a-InGaZnO4 (low density, 4.75 g/cc), O atom (of a hydroxyl; neighbours Ga at 1.81 Å (which has 4 O), Zn at 1.96 Å (4 O); H at 1.034 Å; 1.03 Å from the defect) at interstitial H (charge +1; as a hydroxyl; nearest metals Ga at 2.2 Å, Zn at 2.3 Å, Zn at 2.4 Å, In at 3.1 Å and Ga at 3.1 Å) by HSE06 ΔSCF on r²SCAN geometries (remark: a learned potential made the glass; includes a lasting rearrangement of the glass; without the cell's charged background, about 0.2 eV higher per unit of positive charge) → O 1s core-level binding energy shift relative to the O average in the defect-free film 1.46 eV